With r²SCAN with semicore states, we obtain for a Ga atom (bonded to 5 O at 1.89 to 1.98 Å) in amorphous In-Ga oxide (In:Ga = 1:5) (defect-free, quenched sample 4) (remark: such values missed their lab check; a learned potential made the glass) a quadrupole coupling C_Q of ⁷¹Ga of 28.4 MHz.
Calculations on a Ga atom (bonded to 4 O; 3.65 Å from the defect) at interstitial H (charge +1; as a hydroxyl; nearest metals Ga at 2.4 Å, Zn at 2.5 Å, Zn at 2.6 Å, Ga at 2.8 Å and Ga at 3.1 Å) in amorphous Ga-Zn oxide (Ga:Zn = 2:1) with LAK on r²SCAN geometries (remark: such values missed their lab check; a learned potential made the glass) yield a quadrupole coupling C_Q of ⁷¹Ga of -16.2 MHz.
Calculations on a Ga atom (bonded to 4 O; 2.47 Å from the defect) at interstitial H (charge -1; as a hydroxyl; nearest metals Ga at 2.4 Å, Ga at 2.4 Å, Ga at 2.5 Å, Ga at 2.7 Å and In at 2.9 Å) in amorphous In-Ga oxide (In:Ga = 1:2) with HSE06 on r²SCAN geometries (remark: such values missed their lab check; a learned potential made the glass; metals trap two of the electrons, and in HSE06 such forms are almost never as stable as charge +1; includes a lasting rearrangement of the glass) yield a quadrupole coupling C_Q of ⁷¹Ga of -11.6 MHz.
With LAK on r²SCAN geometries, we obtain for a Ga atom (bonded to 4 O at 1.82 to 1.87 Å) in a-Ga2O3 (defect-free, quenched sample 7) (remark: such values missed their lab check; a learned potential made the glass) a quadrupole coupling C_Q of ⁷¹Ga of -14.4 MHz.
Calculations on a Ga atom (bonded to 4 O; 2.14 Å from the defect) at an O vacancy with one H 2.1 Å away (charge -1; as H on metal; the missing O was bonded to 3 Ga; the metals nearest to the vacant site are Ga at 1.5 Å, Ga at 1.6 Å, Ga at 2.1 Å, Ga at 3.2 Å and Zn at 3.3 Å) in amorphous Ga-Zn oxide (Ga:Zn = 5:1) with r²SCAN (remark: such values missed their lab check; a learned potential made the glass; metals trap two of the electrons) yield a quadrupole coupling C_Q of ⁷¹Ga of 27.6 MHz and a field-gradient asymmetry η of 0.72.